Computed values

## wurtzite ZnO (P63mc), Mg on Zn's site next to Sn on Zn's site, charge +1, spin 1/2, about Cs symmetry, nucleus: Zn with 4 O at 1.94 to 2.04 Å, 3.31 Å from the atom with the most spin, mean of 2 alike
hybrid DFT (HSE06) results
remark: probably depends on the cell's size; the isotropic part lacks core polarization
⁶⁷Zn HFC tensor eigenvalue of least magnitude: 18.0 MHz
intermediate-magnitude principal value of the ⁶⁷Zn hyperfine tensor: 18.1 MHz
⁶⁷Zn HFC tensor eigenvalue of greatest magnitude: 18.8 MHz